{"compound": "Sc4SiSe3", "space_group": "I4/mmm", "method": "r²SCAN", "shortest Sc–Si bond length [angstrom]": 2.61, "shortest Sc–Se bond length [angstrom]": 2.72}